Computed values

| formula | case | method | length of the new B-Si bond in the product [Å] | length of the new H-Si bond in the product [Å] |
|---|---|---|---|---|
| clean Si(001)-2×1, strained by −3.0% in its plane | reaction BH3(g) → BH2* + H* (dissociative adsorption) at the two atoms of one dimer (bare Si and bare Si), 2.22 nm² cell | r²SCAN+rVV10 | 1.94 | 1.50 |